r²SCAN+rVV10 run on Si(100)-(2×1) with one Si–OH and one Si–H on every dimer (same-side OH ordering along the row), reaction O-H* + SiH3(NiPr2) → O-SiH3* + HNiPr2 (first ligand exchange), computational cell spanning 1.18 nm^2 (remark: this method missed its lab check on barriers) finished: ΔE‡ relative to the adsorbed reactants = 0.39 eV, barrier height measured from the separated reactants = -0.35 eV, back-reaction barrier from the surface-bound products = 0.78 eV, overall barrier for reaction and desorption, taken as the largest uphill energy difference from any earlier to any later state = 0.39 eV
rev-vdW-DF2//r²SCAN+rVV10 run on methylated amorphous SiO2 with 2.8 × 10¹⁴ Si-CH3/cm² and 1.4 × 10¹⁴ OH/cm² (SiOCH model), reaction pyrrole → NC4H4* + H* (by N-H scission, opening one of the surface's Si-O bonds), 1.45 nm² periodic slab model (remark: r2SCAN+rVV10 missed its lab check on barriers; one patch of a glass that a learned potential made; the slab may have a lower form) finished: energy barrier with respect to the adsorbed state = 2.03 eV, energy of the transition state with respect to the separated reactants = 1.39 eV
HSE06-D3(BJ)//r²SCAN+rVV10 with a ωB97M-V cluster correction run on β-Si3N4(0001) with 6.0 NH2 and 6.0 NH per nm², etch step (*N)2(*NH)SnF + HF(g) → (*N)2SnF2···*NH2 (HF adding across the Sn-N back bond (to *NH); Sn in place of the reacting Si atom), 1.50 nm² cell (remark: r2SCAN+rVV10 missed its lab check on barriers; the saddle may be that of another motion) finished: reaction barrier measured from the adsorbed initial state = 0.79 eV, energy of the transition state with respect to the infinitely separated reactants = 0.05 eV, backward barrier = 1.18 eV